First-principles data

* CuLa₃O₅ (Pnma): DFT (r2SCAN) magnetic moment 0.00 μB/atom
* In₃Ti₄B₂ (Pm): DFT (r2SCAN) magnetic moment 0.00 μB/atom
* VNaF₃ (Pnma): r²SCAN+U magnetic moment 0.00 μB/atom
* AlScP₂ (Pmm2): r²SCAN+rVV10 magnetic moment 0.00 μB/atom
* Fe2SbTe (P-6m2): DFT (r2SCAN) magnetic moment 0.00 μB/atom
* Hf₂CuO₅ (P6̄m2): DFT (r2SCAN) magnetic moment 0.00 μB/atom
* Al₂GeSiTe₆ (P1̄): r²SCAN+rVV10 magnetic moment 0.00 μB/atom
* K₂P₇I₁₁ (P1): r²SCAN+rVV10 magnetic moment 0.00 μB/atom
* Bi₄Ni₃Hf₃ (I4̄3d): DFT (r2SCAN) magnetic moment 0.00 μB/atom
* AuNi₂ (Fd3̄m): DFT (r2SCAN) (remark: the magnetic order is undecided) magnetic moment 0.35 μB/atom
* In₄YN₅ (P6₃mc): DFT (r2SCAN) magnetic moment 0.00 μB/atom
* HfTe3 (P21/m): optB86b-vdW magnetic moment 0.00 μB/atom
* Tl2Sn2TaO5 (P1): DFT (r2SCAN) magnetic moment 0.00 μB/atom
* Mn₂CoZnMgLiO₈ (P2₁2₁2₁): r²SCAN+U (remark: the magnetic order is undecided) magnetic moment 0.00 μB/atom
* ZnMn₃ (Cmcm): DFT (r2SCAN) magnetic moment 0.95 μB/atom
* BiHgLi (Pnma): r²SCAN+D4 magnetic moment 0.00 μB/atom
* MoAl₂Se₄ (R3̄): r²SCAN+rVV10 magnetic moment 0.00 μB/atom
* RhNiTe₄ (P2₁/c): DFT (r2SCAN) magnetic moment 0.00 μB/atom
* NiV₃Sb₅ (C2/m): r²SCAN+rVV10 magnetic moment 0.00 μB/atom
* MnAg₂Se₃S (P2₁): r²SCAN+rVV10 magnetic moment 0.00 μB/atom
* CuMn₃C (Pm3̄m): DFT (r2SCAN) magnetic moment 0.00 μB/atom
* TlV₄BaAs₄ (P4/mmm): DFT (r2SCAN) magnetic moment 0.00 μB/atom
* GaSc₂N₃ (P2/m): DFT (r2SCAN) magnetic moment 0.00 μB/atom
* MnFeO₃H (Pbcn): r²SCAN+U+rVV10 magnetic moment 0.00 μB/atom
* ZrAlBeBO₆ (P1̄): DFT (r2SCAN) magnetic moment 0.00 μB/atom
* BiFe3O6 (R-3): r²SCAN+U+rVV10 magnetic moment 0.00 μB/atom
* AsTeS (P1̄): optB86b-vdW magnetic moment 0.00 μB/atom
* Ti₅NdSb (P2₁/m): DFT (r2SCAN) (remark: 4f moments left out) magnetic moment 0.05 μB/atom
* LiPb4MnTa5S11 (R3m): r²SCAN+rVV10 (remark: the magnetic order is undecided) magnetic moment 0.00 μB/atom
* HfGaSbO₆ (P3̄1c): r²SCAN+rVV10 magnetic moment 0.00 μB/atom
* GaWSi (Fdd2): DFT (r2SCAN) magnetic moment 0.00 μB/atom
* La₂Ge₂VN₅ (C2): DFT (r2SCAN) magnetic moment 0.00 μB/atom